Simulation summary

MnFe2Co (P-6m2) by PBEsol => elastic stiffness constant C12 146.9 GPa, elastic stiffness constant C13 82.14 GPa, elastic stiffness constant C33 485.5 GPa, elastic stiffness constant C44 152.1 GPa, maximum site-projected spin moment 0.923 μ_B, Voigt-Reuss-Hill Poisson ratio ν_VRH 0.204
CrRuIrGa (F-43m) by PBEsol (remark: not the ground state) => elastic stiffness constant C12 204.4 GPa, elastic stiffness constant C44 156.6 GPa, maximum site-projected spin moment 2.139 μ_B, Voigt-Reuss-Hill Poisson ratio ν_VRH 0.297, longitudinal wave velocity of the polycrystalline aggregate 5.708 km s⁻¹, transverse sound velocity vt of the polycrystalline aggregate 3.065 km s⁻¹
VIrAl2 (Fm-3m) by LDA => elastic stiffness constant C12 160.5 GPa, elastic stiffness constant C44 142.8 GPa, maximum site-projected spin moment 1.951 μ_B, Voigt-Reuss-Hill Poisson ratio ν_VRH 0.288, longitudinal wave velocity of the polycrystalline aggregate 5.983 km s⁻¹, transverse sound velocity vt of the polycrystalline aggregate 3.266 km s⁻¹
FeCo2Pt (P4mm) by PBEsol => elastic stiffness constant C12 101.0 GPa, elastic stiffness constant C13 191.4 GPa, elastic stiffness constant C33 306.3 GPa, elastic stiffness constant C44 130.1 GPa, maximum site-projected spin moment 2.723 μ_B, Voigt-Reuss-Hill Poisson ratio ν_VRH 0.306
FePtPdNi (R3m) by PBEsol => elastic stiffness constant C12 157.1 GPa, elastic stiffness constant C13 136.4 GPa, elastic stiffness constant C33 390.0 GPa, elastic stiffness constant C44 78.89 GPa, maximum site-projected spin moment 2.920 μ_B, Voigt-Reuss-Hill Poisson ratio ν_VRH 0.314
Co2PtNi (I4/mmm) by PBEsol => elastic stiffness constant C12 210.0 GPa, elastic stiffness constant C13 181.7 GPa, elastic stiffness constant C33 358.5 GPa, elastic stiffness constant C44 140.9 GPa, maximum site-projected spin moment 1.772 μ_B, Voigt-Reuss-Hill Poisson ratio ν_VRH 0.296
IrRhCoNi (R3m) by PBEsol => elastic stiffness constant C12 192.8 GPa, elastic stiffness constant C13 152.8 GPa, elastic stiffness constant C33 468.9 GPa, elastic stiffness constant C44 115.0 GPa, maximum site-projected spin moment 1.681 μ_B, Voigt-Reuss-Hill Poisson ratio ν_VRH 0.281
TaRuCoGa (F-43m) by r2SCAN => elastic stiffness constant C12 194.9 GPa, elastic stiffness constant C44 122.5 GPa, maximum site-projected spin moment 1.145 μ_B, Voigt-Reuss-Hill Poisson ratio ν_VRH 0.332, longitudinal wave velocity of the polycrystalline aggregate 5.301 km s⁻¹, transverse sound velocity vt of the polycrystalline aggregate 2.656 km s⁻¹
NbMnRuIr (F-43m) by r2SCAN => elastic stiffness constant C12 184.5 GPa, elastic stiffness constant C44 129.3 GPa, maximum site-projected spin moment 4.047 μ_B, Voigt-Reuss-Hill Poisson ratio ν_VRH 0.305, longitudinal wave velocity of the polycrystalline aggregate 5.573 km s⁻¹, transverse sound velocity vt of the polycrystalline aggregate 2.949 km s⁻¹
MoMn2Al (P4/mmm) by PBEsol => elastic stiffness constant C12 139.0 GPa, elastic stiffness constant C13 151.5 GPa, elastic stiffness constant C33 350.4 GPa, elastic stiffness constant C44 95.49 GPa, maximum site-projected spin moment 0.428 μ_B, Voigt-Reuss-Hill Poisson ratio ν_VRH 0.291
TiCrMnAl (F-43m) by PBEsol => elastic stiffness constant C12 108.6 GPa, elastic stiffness constant C44 99.89 GPa, maximum site-projected spin moment 2.117 μ_B, Voigt-Reuss-Hill Poisson ratio ν_VRH 0.267, longitudinal wave velocity of the polycrystalline aggregate 6.785 km s⁻¹, transverse sound velocity vt of the polycrystalline aggregate 3.827 km s⁻¹
ZrMnPt2 (I4/mmm) by PBEsol => elastic stiffness constant C12 149.1 GPa, elastic stiffness constant C13 158.1 GPa, elastic stiffness constant C33 336.1 GPa, elastic stiffness constant C44 104.0 GPa, maximum site-projected spin moment 3.384 μ_B, Voigt-Reuss-Hill Poisson ratio ν_VRH 0.314
CoNiZnGe (F-43m) by PBEsol => elastic stiffness constant C12 186.0 GPa, elastic stiffness constant C44 95.93 GPa, maximum site-projected spin moment 0.521 μ_B, Voigt-Reuss-Hill Poisson ratio ν_VRH 0.423
Y2CoZn (P4/mmm) by PBEsol => elastic stiffness constant C12 42.45 GPa, elastic stiffness constant C13 54.96 GPa, elastic stiffness constant C33 112.7 GPa, elastic stiffness constant C44 34.22 GPa, maximum site-projected spin moment 0.720 μ_B, Voigt-Reuss-Hill Poisson ratio ν_VRH 0.293
Mn2AlSi (I4/mmm) by PBEsol => elastic stiffness constant C12 187.4 GPa, elastic stiffness constant C13 132.6 GPa, elastic stiffness constant C33 193.5 GPa, elastic stiffness constant C44 125.9 GPa, maximum site-projected spin moment 1.988 μ_B, Voigt-Reuss-Hill Poisson ratio ν_VRH 0.286
Ta2MnFe (Fm-3m) by PBEsol => elastic stiffness constant C12 178.8 GPa, elastic stiffness constant C44 84.71 GPa, maximum site-projected spin moment 0.900 μ_B, Voigt-Reuss-Hill Poisson ratio ν_VRH 0.335, longitudinal wave velocity of the polycrystalline aggregate 5.148 km s⁻¹, transverse sound velocity vt of the polycrystalline aggregate 2.566 km s⁻¹